Simulation summary

RPBE run on diffusion of the interstitial N along the Σ5 (210)[001] symmetric tilt grain boundary in CsCl-type NiAl (remark: not checked against measurements) finished: defect formation energy at the boundary minus that of the same defect in bulk NiAl = -1.63 eV